Simulation summary

[r2SCAN meta-GGA] Mn2B (I4/mcm): lattice constant a = 5.021 Å, lattice constant c = 4.070 Å [expt.: a = 5.148, c = 4.208 Å (CuAl2 type, X-ray diffraction)]
[BEEF-vdW] hexagonal AlB2 (aluminum boride) (P6/mmm), O_B, 1 in 36: density of states within about 0.4 eV of the Fermi level = 0.117 states/eV per atom